{"formula": "wurtzite gallium(III) nitride", "case": "B_{Ga}–Fᵢ complex, charge 0, C1 but nearly Cs symmetry, local vibrational mode: the 4th highest of 7", "xc": "r2SCAN", "remark": "may lie within the host's longitudinal optical band", "fraction of the mode's kinetic energy localized on the defect's B atom": 0.38, "KE(N)/KE(mode) for N at 1.62 Å from defect B (higher ratio of 2 such atoms)": 0.11, "fraction of the mode's kinetic energy on an N atom 1.62 Å from the defect's B (smaller fraction of 2 such atoms)": 0.09, "fraction of the mode's kinetic energy on one N atom 1.63 Å from the defect B atom": 0.03, "inclination to the c axis of the motion of the boron atom in the defect [deg]": 18}